First-principles data

Task: estimate the DFT-PBEsol result for Cu at the Σ17 (530)[001] symmetric tilt grain boundary in bcc Mo (1.15 solute atoms per nm²) (remark: the same calculation in r2SCAN missed its lab check).
Answer: segregation energy at the most favorable segregation site, referenced to the lowest-energy bulk Mo site (negative means segregation is favorable) -0.80 eV